Computed values

1. free-standing (112) slab of tetragonal (P42/nmc) HfO2 with 8 cation layers, Miller indices based on a 3.6 × 3.6 × 5.2 Å unit cell, each surface carrying 1 extra O in peroxide form per 36 Å² cell: r²SCAN+rVV10 (remark: not checked against measurements; the k-mesh can miss a band edge) bulk-referenced EA on the higher-vacuum-level side of the slab 3.44 eV, electron affinity χ of the lower-E_vac face, referenced to the bulk conduction band minimum 2.38 eV